DFT results

hexagonal Nb$_{6}$NiGa$_{2}$ (space group P$\bar{6}$2m) / r2SCAN / permittivity at 633 nm (ε1) 3.2 / permittivity at 633 nm (ε2) 29
cubic Zr$_{3}$Au$_{2}$Al (space group Fd$\bar{3}$m) / r2SCAN / permittivity at 633 nm (ε1) -5.2 / permittivity at 633 nm (ε2) 21
tetragonal Ti$_{2}$PdPtZn$_{4}$ (space group P$\bar{4}$m2) / r2SCAN / permittivity at 633 nm (ε1) -1.2 / permittivity at 633 nm (ε2) 19
rhombohedral LaYS$_{2}$ (space group R$\bar{3}$m) / r2SCAN / permittivity at 633 nm (ε1) -4.3 / permittivity at 633 nm (ε2) 2.4